Calculated properties

- InGaZnO4 in the amorphous state, In atom (bonded to 5 O; 2.30 Å from the defect) at an O vacancy holding two H (charge +2; as one H on metal and a hydroxyl; the missing O was bonded to 3 In; nearest metals In at 2.0 Å, In at 2.1 Å, In at 2.3 Å, Zn at 3.1 Å and In at 3.2 Å): LAK on r2SCAN geometries (remark: such values missed their lab check, which had only other elements; a learned potential made the glass) quadrupole coupling C_Q of ¹¹⁵In 334 MHz